CaRhGa3 in I4mm, point defect V_{Ga}^{0} (8-fold site), 25-atom supercell, referenced to the pure elements by r2SCAN => formation energy 1.75 eV
Mo2RhPt in P4/mmm, point defect Pt_{Rh}^{0}, 32-atom supercell, referenced to the pure elements by HSE06 (remark: doubtful: it includes the strain energy of another functional's geometry) => formation energy -0.05 eV
In3AlAs4 in P3m1, neutral In-on-Al antisite, 32-atom cell, from the pure elements by HSE06 (remark: doubtful: it includes the strain energy of another functional's geometry) => formation energy 0.35 eV
Ta4SiC2 in Cmcm, neutral H interstitial, 42-atom cell, from the pure elements by r2SCAN-L (remark: doubtful: it includes the strain energy of another functional's geometry) => formation energy 0.41 eV
TaV2Si6 in C222, point defect v_{V}^{0}, 36-atom supercell, referenced to the pure elements by MACE-MPA-0 (machine-learned potential) => formation energy 3.26 eV
SrLa3Al8 in Cm, point defect La_{i}^{0}, 36-atom supercell, referenced to the pure elements by HSE06 (remark: doubtful: it includes the strain energy of another functional's geometry) => formation energy 5.27 eV
La2GeMoO8 in I-4, point defect V_{O}^{0} (next to 1 Ge), 24-atom supercell, referenced to the pure elements by HSE06 (remark: doubtful: it includes the strain energy of another functional's geometry) => formation energy 4.18 eV
BaCaZn2Ge2 in P-3m1, point defect Ca_{Ba}^{0}, 24-atom supercell, referenced to the pure elements by PBEsol => formation energy 0.16 eV
Ba2NiGe in R3m, neutral Ni vacancy, 28-atom cell, from the pure elements by optPBE-vdW (remark: doubtful: it includes the strain energy of another functional's geometry) => formation energy 0.73 eV
In5Al3P7Sb in Pm, neutral In-on-P antisite (site 7 of 7), 32-atom cell, from the pure elements by TPSS (remark: doubtful: it includes the strain energy of another functional's geometry) => formation energy 2.59 eV
nickel cyanamide (NiCN2) in Cmcm, point defect V_{Ni}^{0}, 32-atom supercell, referenced to the pure elements by r2SCAN (remark: doubtful: it includes the strain energy of another functional's geometry) => formation energy 2.59 eV
Ra2PdO3 in Immm, neutral O vacancy (next to 2 Pd), 30-atom cell, from the pure elements by r2SCAN+rVV10 (remark: doubtful: it includes the strain energy of another functional's geometry) => formation energy 3.39 eV
copper metagermanate (CuGeO3), point defect V_{Ge}^{0} in a sheet, 30-atom supercell, referenced to the pure elements by r2SCAN+rVV10 (remark: not the ground state; doubtful: it includes the strain energy of another functional's geometry) => formation energy 8.52 eV
Hf2WIrO8 in Cmm2, point defect V_{Hf}^{0} (site 2 of 2), 24-atom supercell, referenced to the pure elements by HSE06 (remark: doubtful: it includes the strain energy of another functional's geometry) => formation energy 8.64 eV
ScHfMo4 in F-43m, point defect V_{Sc}^{0}, 24-atom supercell, referenced to the pure elements by PET-MAD-S 1.6 (machine-learned potential) => formation energy 4.11 eV
GaAl3N4 in Cc, point defect V_{Al}^{0} (site 2 of 3), 32-atom supercell, referenced to the pure elements by r2SCAN (remark: doubtful) => formation energy 9.10 eV
CuAl4 in I4/mmm, point defect H_{i}^{0}, supercell size: 25 atoms, chemical potential limit: Al-rich by r2SCAN => formation energy 0.76 eV
YIn3Te4 in R-3m, point defect V_{Te}^{0} (next to 3 In and 3 Y), 32-atom supercell, referenced to the pure elements by r2SCAN => formation energy 2.88 eV
HfSeTe, point defect V_{Hf}^{0} (next to 4 Se and 2 Te) in a sheet, 27-atom supercell, referenced to the pure elements by PBEsol => formation energy 4.96 eV
SrMgAl3 in I-4m2, point defect V_{Sr}^{0}, 45-atom supercell, referenced to the pure elements by SevenNet-0 (machine-learned potential) => formation energy 2.32 eV
TiPtNiZn in I-4m2, neutral Ti-on-Zn antisite, 32-atom cell, from the pure elements by r2SCAN+SOC => formation energy 0.46 eV
Hf3RhCo2Al3 in P31m, point defect V_{Hf}^{0}, 27-atom supercell, referenced to the pure elements by r2SCAN => formation energy 3.72 eV
Y4Rh3Au in P4/mmm, point defect V_{Au}^{0}, 32-atom supercell, referenced to the pure elements by vdW-DF2 (remark: doubtful: it includes the strain energy of another functional's geometry) => formation energy 1.68 eV
MnPt2Cu5 in Pbam, point defect V_{Pt}^{0}, 32-atom supercell, referenced to the pure elements by BEEF-vdW (remark: doubtful: it includes the strain energy of another functional's geometry) => formation energy 1.75 eV
V2RhPt in Cmmm, point defect v_{V}^{0}, 32-atom supercell, referenced to the pure elements by HSE06 (remark: doubtful: it includes the strain energy of another functional's geometry) => formation energy 2.96 eV
HfWN in P3m1, point defect W_{Hf}^{0}, 27-atom supercell, referenced to the pure elements by HSE06 (remark: doubtful: it includes the strain energy of another functional's geometry) => formation energy 2.36 eV
copper(II) titanate (CuTiO3) in P-1, point defect V_{Ti}^{0}, 30-atom supercell, referenced to the pure elements by LDA (remark: doubtful: it includes the strain energy of another functional's geometry) => formation energy 11.42 eV
Sr3GeSe4 in Pmn21, point defect O_{i}^{0}, 32-atom supercell, referenced to the pure elements by HSE06 => formation energy -1.29 eV
iron platinum (FePt) in Pmma, point defect V_{Fe}^{0}, supercell size: 32 atoms, chemical potential limit: Fe-rich by PBEsol => formation energy 1.61 eV
Sn3PtS6Se2 in P3m1, neutral Pt-on-S antisite (site 2 of 6), 36-atom cell, from the pure elements by r2SCAN (remark: doubtful: it includes the strain energy of another functional's geometry) => formation energy 1.26 eV
In8N3As5 in I-4m2, point defect V_{N}^{0} (site 1 of 2), 32-atom supercell, referenced to the pure elements by PBEsol => formation energy 0.27 eV
Na2LaBiTe4 in P2/m, point defect Bi_{i}^{0}, 32-atom supercell, referenced to the pure elements by PBEsol => formation energy 2.17 eV